Simulation summary

| compound | symmetry | case | theory | remark | result |
|---|---|---|---|---|---|
| fluorinated (-111) surface of monoclinic HfO<sub>2</sub> with 18.3 F atoms per nm² | - | C atom (bonded to H and 2 C) of intact adsorbed acetylacetone (enol), areal coverage of 0.76 per square nanometer | HSE06 ΔSCF on r2SCAN+rVV10 geometries | not checked against measurements; the surface is metastable, as it has a lower form; a bond of the surface opens | C 1s binding energy shift relative to C bonded to H and 2 C in gas-phase acetylacetone 1.89 eV |
| P_In defect in a free-standing InSe monolayer | - | - | r2SCAN+rVV10 | such values missed their lab check | double donor level (2+/1+) above E<sub>v</sub> 0.14 eV; double donor level (2+/1+) below E<sub>c</sub> 1.93 eV; ε(+2/+1) − E<sub>vac</sub> -6.13 eV; donor level (1+/0) above E<sub>v</sub> 0.42 eV; donor level (1+/0) below E<sub>c</sub> 1.65 eV; ε(+1/0) − E<sub>vac</sub> -5.85 eV |
| IrAl | No. 221 | Al randomly substituted for Ir, 2.8 defects per 100 lattice sites, i.e. 6% of the Ir sublattice | r2SCAN on PBEsol geometries | - | g(E<sub>F</sub>), electronic density of states per atom at the Fermi level 0.24 states/(eV atom) |
| AlCl3 on Si(111) terminated by one H atom per surface Si atom | - | molecular adsorbate, areal density 0.87 nm⁻² | RPA+rSE@PBEsol//r2SCAN+rVV10 | not checked against measurements; counts from the monomer, though the vapour can be largely dimers | energy of adsorption, negative when adsorption is favorable -0.62 eV |
| neutral N atom interacting with a neutral Rh atom in vacuum | - | lowest state identified, spin-unrestricted SCF | scalar-relativistic CCSD(T) | unlike r2SCAN's | N↑ − N↓ at 0.6 Å separation 0.00; N↑ − N↓ at 1.4 Å separation 0.00; N↑ − N↓ at 1.5 Å separation 0.00 |
| gas-phase reaction ScHCl2 → ScCl2 + H | - | - | ωB97M-V//PBE0-D3(BJ) | not checked against measurements | bond dissociation energy at 298 K (as an enthalpy) 287.1 kJ mol⁻¹; free energy change ΔG for the reaction at 298 K, 1 bar 256 kJ mol⁻¹; free energy change ΔG for the reaction at 500 K, 1 bar 234 kJ mol⁻¹; free energy change ΔG for the reaction at 700 K, 1 bar 212 kJ mol⁻¹ |
| gas-phase EI fragmentation pathway Co(CO)(NO)(OH<sub>2</sub>) + e⁻ → [Co(CO)(NO)]⁺ + H<sub>2</sub>O + 2e⁻ | - | - | ωB97M-V//ωB97X-D3(BJ) | not checked against measurements; unsure, as CCSD(T) disagrees; spin-contaminated | 0 K thermochemical threshold energy 7.94 eV |
| otherwise pristine GaAs(001)-(2×4)β2 | - | reaction C2H5* → H* + C2H4(g) (β-hydride elimination; the group's β H atom goes to a surface Ga atom that is bonded to its site) at the two atoms of one dimer (As-C2H5 and bare As), top dimer, 2.55 nm² surface cell | r2SCAN+rVV10 | not checked against measurements | reaction energy including product desorption 1.50 eV; surface reaction energy excluding product desorption 1.34 eV; desorption energy E<sub>des</sub> (gaseous product) 0.16 eV |
| amorphous In-Zn oxide (In:Zn = 5:1) | - | In atom (bonded to 5 O and 1 H; to 5 O without the defect; 2.06 Å from the defect) at an O vacancy holding two H (charge 0; as two H on metals; the missing O was bonded to 3 In; nearest metals In at 2.0 Å, In at 2.1 Å, In at 2.3 Å, In at 2.8 Å and In at 3.3 Å) | r²SCAN | not checked against measurements; a learned potential made the glass; with the core hole its sign may differ | In 1s XPS binding energy shift (initial-state approximation) referenced to the mean of all In sites in the defect-free film 0.10 eV; In 1s binding energy shift without final-state effects, relative to the same atom in the absence of the defect -0.01 eV |
| gas-phase dissociation B(vinyl)Cl2 → BCl2 + C2H3 | - | - | PBE0-D3(BJ)//ωB97X-D3(BJ) | not checked against measurements | bond dissociation energy at 0 K 4.85 eV |
| InGaZnO<sub>4</sub> in a low-density amorphous state at 5.24 g/cm³ | - | O atom (of a hydroxyl; neighbours In at 2.22 Å (which has 5 O), In at 2.25 Å (6 O), In at 2.30 Å (5 O); H at 0.969 Å; 0.97 Å from the defect) at interstitial H (charge +1; as a hydroxyl; nearest metals In at 2.6 Å, In at 2.7 Å, In at 2.7 Å, Zn at 2.7 Å and Zn at 3.6 Å) | r2SCAN with a full core hole | such values missed their lab check; a learned potential made the glass | O K-edge absorption onset shift relative to the same atom without the defect 2.14 eV; ΔE<sub>centroid</sub> (O K-edge XAS, relative to the same atom without the defect) 0.88 eV |
| Ru | No. 194 | (0 1 -1 12) face, non-reconstructed, misoriented from the (0001) plane | LDA on rescaled PBEsol geometries | not checked against measurements | surface energy σ 3.4 J/m^2 |
| As-substituted 2H-WS<sub>2</sub> (P63/mmc, 6.25% of the S sublattice, 2.3×10²¹ dopants/cm³) | - | layered crystal in bulk form, neutral dopant superlattice, r2SCAN+rVV10 cell parameters of the undoped host, SOC excluded | TASK on r2SCAN+rVV10 geometries | the same calculation in HSE06 missed its lab check | calculated E<sub>g</sub>(doped) − E<sub>g</sub>(undoped), taken between host-like band edges -0.188 eV |
| gas-phase reaction Rh(EtCp)(cod) → Rh(cyclo[C(CH2)CHCHCHCH])(cod) + CH3 | - | cod: 1,5-cyclooctadiene | a collision-limit estimate on r2SCAN-D4//PBE0-D3(BJ) with Lindemann falloff | not checked against measurements | log10(k<sub>max</sub> / s⁻¹) at 300 °C in 100 Pa N<sub>2</sub>, with k<sub>max</sub> an upper bound on the rate constant -7.2 |
| gas-phase dissociative electron attachment e⁻ + Ir(EtCp) → Ir⁻ + EtCp | - | - | CCSD(T)//ωB97X-D3(BJ) | not checked against measurements; some of this molecule's thresholds have a large triples correction | 0 K thermochemical threshold energy 1.45 eV |
| amorphous Si<sub>3</sub>N<sub>4</sub> with 4.3×10¹⁴ cm⁻² NH<sub>2</sub> and 4.3×10¹⁴ cm⁻² NH | - | reaction [C2H3O2]* + HfCp2Cl2 → Cl* + [C2H3O2]Hf(C5H5)2Cl (HfCp2Cl2 = dichlorobis(cyclopentadienyl)hafnium) at a full inhibitor layer of acetic acid (bound by AcOH + NH2* → C2H3O2* + NH3; 4.3 per nm²), less one molecule per cell,, in-plane cell area 1.16 nm², pressure of the gas 10 Pa | transition-state theory on HSE06-D3(BJ)//r2SCAN+rVV10 | not checked against measurements; its edge-sharing tetrahedra may be unusually reactive; one patch of a glass that a learned potential made; the slab has a lower form; with estimated vibrations | Arrhenius E<sub>a</sub> of the reaction from the adsorbed state at 250 °C 2.60 eV; log10 k<sub>fwd</sub> (k<sub>fwd</sub> in s⁻¹, adsorbed reactant) at 250 °C -13.7; lg(k<sub>rev</sub>/s⁻¹), T = 250 °C -7.5; E<sub>a</sub> for desorption of the gaseous product (Arrhenius, 250 °C) 0.91 eV; log10 of the rate coefficient for desorption of the gaseous product in s⁻¹ at 250 °C 11.2; lg of the reactive collision probability at the surface at 250 °C -21.7 |